Computed values

## Sc₆O₅ (Cmmm)
r2SCAN meta-GGA results
mass per unit volume: 4.35 g/cm³
atomisation energy per atom: 6.34 eV/atom
electronic DOS g(EF): 0.451 per eV per atom

## BaIr₅B₃ (C2/c)
r2SCAN meta-GGA results
mass per unit volume: 13.38 g/cm³
energy above the convex hull of competing phases: 75 meV per atom
atomisation energy per atom: 6.58 eV/atom
electronic DOS g(EF): 0.64 per eV per atom

## CdTh₃Pa₂Te₄ (P4/mmm)
r²SCAN+rVV10 results
mass per unit volume: 10.62 g/cm³
energy above the convex hull of competing phases: 165 meV per atom
atomisation energy per atom: 5.22 eV/atom
electronic DOS g(EF): 0.51 per eV per atom

## CoBe₂H₅ (I4)
r2SCAN meta-GGA results
mass per unit volume: 2.95 g/cm³
energy above the convex hull of competing phases: 213 meV per atom
atomisation energy per atom: 2.87 eV/atom

## CsK2LiGe3Si (Pnma)
r2SCAN meta-GGA results
mass per unit volume: 3.09 g/cm³
energy above the convex hull of competing phases: 5 meV per atom
atomisation energy per atom: 2.82 eV/atom

## CoNiAs (Amm2)
r2SCAN meta-GGA results
mass per unit volume: 8.73 g/cm³
energy above the convex hull of competing phases: 112 meV per atom
atomisation energy per atom: 4.19 eV/atom
electronic DOS g(EF): 0.34 per eV per atom

## Mn₄AlC₃ (P6₃/mmc)
r2SCAN meta-GGA results
mass per unit volume: 5.81 g/cm³
atomisation energy per atom: 4.96 eV/atom
electronic DOS g(EF): 0.208 per eV per atom

## KMnO₄ (Pnma)
r²SCAN+rVV10 results
mass per unit volume: 2.92 g/cm³
energy above the convex hull of competing phases: 35 meV per atom
atomisation energy per atom: 4.22 eV/atom
experimental value: density = 2703 kg/m³ (orthorhombic, 298 K), cohesive energy = 2203.8 kJ/mol (enthalpy of atomisation at 298.15 K)

## Lu3SnB (Pm-3m)
r2SCAN meta-GGA results
mass per unit volume: 9.50 g/cm³
energy above the convex hull of competing phases: 32 meV per atom
atomisation energy per atom: 5.08 eV/atom
electronic DOS g(EF): 0.25 per eV per atom

## ScAlZrSe₅ (P6₃mc)
r²SCAN+rVV10 results
mass per unit volume: 4.81 g/cm³
energy above the convex hull of competing phases: 123 meV per atom
atomisation energy per atom: 4.83 eV/atom

## Ba₂SrCa₂(BO₃)₃Cl (C2), no spin
r2SCAN meta-GGA results
mass per unit volume: 4.05 g/cm³
atomisation energy per atom: 6.16 eV/atom

## CuMoTe₂S₆ (P1̄)
r²SCAN+rVV10 results
mass per unit volume: 4.33 g/cm³
energy above the convex hull of competing phases: 59 meV per atom
atomisation energy per atom: 3.66 eV/atom
electronic DOS g(EF): 0.14 per eV per atom

## Sc₂SbS₅ (Imm2)
r²SCAN+rVV10 results
mass per unit volume: 3.41 g/cm³
energy above the convex hull of competing phases: 40 meV per atom
atomisation energy per atom: 4.77 eV/atom

## 1T-ZrS₂
r2SCAN meta-GGA results
mass per unit volume: 3.59 g/cm³
energy above the convex hull of competing phases: -62 meV per atom
atomisation energy per atom: 5.64 eV/atom
experimental value: density = 3.87 g/cm³ (C6 (CdI2 type), 298 K), cohesive energy = 5.98 eV per atom (heats of formation)

## LaMn3C (R-3m)
r2SCAN meta-GGA results
mass per unit volume: 6.77 g/cm³
atomisation energy per atom: 4.07 eV/atom
electronic DOS g(EF): 0.609 per eV per atom

## La₂YFe₄Rh₂Si₆ (I4/mmm)
r2SCAN meta-GGA results
mass per unit volume: 6.36 g/cm³
atomisation energy per atom: 5.35 eV/atom
electronic DOS g(EF): 0.392 per eV per atom